crystal & symmetry & system & method & ¹¹⁵In nuclear quadrupole coupling constant [MHz] & EFG asymmetry parameter η & spin-up minus spin-down electron count in the atom's Voronoi cell [electrons] & s-orbital spin population in the atom's PAW sphere [electrons] & integrated p spin density inside the atomic PAW sphere [electrons] \\
\hline
bixbyite indium(III) oxide & #206 & Co dopant on an In site (Co_In), charge -1, spin 3/2, on the In site with 6 O at a mean 2.19 Å, about C2 symmetry, nucleus: In with 6 O at 2.16 to 2.21 Å, 3.78 Å from the atom with the most spin, mean of 2 alike & DFT-HSE06 & 155 & 0.12 & 0.002 & 0.001 & 0.001 \\